crystal  case  theory  remark  A_iso(⁶⁹Ga) [MHz]  ⁶⁹Ga anisotropic hyperfine parameter b (A∥ = a + 2b) [MHz]
cubic GaAs  Ga(As)-Ga(As) associate, charge 0, spin 1, about Cs symmetry, nucleus: Ga with 4 Ga at 2.40 to 2.57 Å, part of the defect and with the most spin, mean of 2 alike  HSE  the ground state is unsure; the isotropic part lacks core polarization  -46.0  40.3
alpha-GaN  In(Ga)-Cd(Ga) associate, charge 0, spin 1/2, about Cs symmetry, nucleus: Ga with 4 N at 1.94 to 1.95 Å, 4.36 Å from the atom with the most spin, mean of 2 alike  PBEsol on HSE06 geometries  the isotropic part lacks core polarization  -8.50  0.52
beta-Ga2O3  N(O)-Li(Ga) associate, charge +2, spin 1/2, on the Ga site with 4 O at a mean 1.84 Å and the O site with 3 Ga at a mean 1.87 Å, about C1 symmetry, nucleus: Ga with 6 O at 1.91 to 2.17 Å, 3.03 Å from the atom with the most spin  PBEsol on HSE06 geometries  the isotropic part lacks core polarization  72.2  5.00
cubic GaP  v(Ga)-O(P) associate, charge 0, spin 1, about C3v symmetry, nucleus: Ga with 4 P at 2.34 to 2.37 Å, 2.34 Å from the atom with the most spin, mean of 3 alike  r²SCAN on HSE06 geometries  the isotropic part lacks core polarization; in a test radical the isotropic part was over 25% off the all-electron value  -21.3  0.70